DFT-PBEsol gives monoclinic Co₄Pd₃Pt₂ (space group C2/m) (on the lattice of Co4Pd3Ni2) a calculated band gap of 0.00 eV.

sX-LDA predicts that α-Bi₂SeO₅ (space group Aem2) (+4.5% biaxial strain in the (010) plane) has a calculated band gap of 4.06 eV.

SCAN+rVV10 gives V4Ru8Ga3Si (space group Pmmm) (-3% uniaxial strain along [010]) a calculated band gap of 0.00 eV.

r2SCAN+SOC gives NbRuIr2 (space group P4/mmm) a calculated band gap of 0.00 eV.

B3PW91 predicts that Zr3PtS6Se2 (space group P3m1) has a calculated band gap of 1.51 eV.

DFT-HSE06 predicts that cubic CrCo₂Sn (space group Fm3̄m) has a calculated band gap of 0.00 eV.

HSEsol gives CoSi2 (space group Pnnm) a calculated band gap of 0.00 eV.

M06-HF gives orthorhombic Li₆TaBiO₈ (space group Fmm2) (-3% uniaxial strain along [010], other dimensions held) a calculated band gap of 10.19 eV.